## KBa₂ReO₆ (space group P2₁/c)
r2SCAN results
closest Re–O contact distance: 1.88 Å
closest K–O contact distance: 2.58 Å
closest Ba–O contact distance: 2.65 Å

## Hf4AlC2O (space group P-6m2)
r2SCAN results
closest Hf–C contact distance: 2.21 Å
closest Hf–O contact distance: 2.42 Å
closest Hf–Al contact distance: 2.98 Å

## NdCu2Si2 (space group I4/mmm)
r2SCAN results
closest Cu–Si contact distance: 2.40 Å
closest Nd–Si contact distance: 3.12 Å

## C12H16N6O2 (space group C2/c)
r2SCAN+rVV10 results
closest H–N contact distance: 1.00 Å
closest C–H contact distance: 1.08 Å
closest C–N contact distance: 1.32 Å
closest C–O contact distance: 1.33 Å
shortest C–C distance: 1.39 Å

## TiW₅ (space group Cmmm)
r2SCAN results
shortest W–W distance: 2.70 Å
closest Ti–W contact distance: 2.74 Å

## KLaPaS₄ (space group Imma)
r2SCAN+rVV10 results
closest Pa–S contact distance: 2.72 Å
closest La–S contact distance: 2.89 Å
closest K–S contact distance: 2.98 Å

## ZrRuAl₅ (space group P4/mmm)
r2SCAN results
closest Ru–Al contact distance: 2.48 Å
shortest Al–Al distance: 2.70 Å
closest Zr–Al contact distance: 2.93 Å

## Ca₂PdP₂ (space group C2/m)
r2SCAN results
shortest P–P distance: 2.26 Å
closest Pd–P contact distance: 2.42 Å
closest Ca–P contact distance: 2.87 Å

## K₂Cu₃CoF₁₂ (space group P-1)
r2SCAN+U results
closest Co–F contact distance: 1.79 Å
closest Cu–F contact distance: 1.87 Å
closest K–F contact distance: 2.56 Å

## HfCrGa5 (space group P4/mmm)
r2SCAN results
closest Cr–Ga contact distance: 2.52 Å
closest Hf–Ga contact distance: 2.86 Å

## Sc₄RuRh (space group P4/mmm)
r2SCAN results
closest Sc–Ru contact distance: 2.74 Å
closest Sc–Rh contact distance: 2.77 Å

## Rb₂Nd₂HfS₆ (space group C2/m)
r2SCAN+rVV10 results
closest Hf–S contact distance: 2.57 Å
closest Nd–S contact distance: 2.83 Å
closest Rb–S contact distance: 3.29 Å